DFT results

Tl3MnSb2Se6 (C2/m, no. 12) / r2SCAN+rVV10 / atomic volume 26.4 Å^3/atom